Simulation summary

Calculations on a metal with a share of the trapped electrons at an O vacancy (charge 0) in amorphous InGaZnO4 of low density (5.53 g/cm³) with HSE06 on r2SCAN geometries (remark: such values missed their lab check, which had only other elements; a learned potential made the glass; some sites may ionize in a larger cell; some sites include a lasting rearrangement of the glass) yield a site-averaged magnitude of C_Q for ¹¹⁵In (25 sites with In in that position) of 288 MHz, a minimum magnitude of the ¹¹⁵In quadrupolar coupling constant C_Q over 25 In sites of 101 MHz, a largest absolute ¹¹⁵In quadrupole coupling constant C_Q among 25 sites where the atom is In of 459 MHz, a variability (1 SD) in the magnitude of the ¹¹⁵In QCC (C_Q) across 25 In-occupied sites of 89 MHz, a ¹¹⁵In C_Q magnitude (mean of the 3 sites with 3 O neighbors) of 313 MHz and a ¹¹⁵In C_Q magnitude (mean of the 20 sites with 4 O neighbors) of 287 MHz.